Computed values

Within r2SCAN on HSE06 geometries, aluminum replacing indium in c-In2O3 (charge +1, spin 1/2, on the In site with 6 O at a mean 2.19 Å, about C2 symmetry, nucleus: In with 6 O at 2.17 to 2.25 Å, 4.84 Å from the atom with the most spin, mean of 2 alike) (remark: the isotropic part lacks core polarization) is found to have an indium-115 isotropic HFC constant of -8.76 MHz and a ¹¹⁵In anisotropic HF coupling A_aniso (A∥ = A_iso + 2A_aniso) of 0.33 MHz.